Ga6Al2AsSb7 in P3m1, #156, neutral gallium-on-aluminum antisite defect (site 1 of 2), 48-atom cell, from the pure elements by SG4 (remark: doubtful: it includes the strain energy of another functional's geometry) -> energy of formation -0.07 eV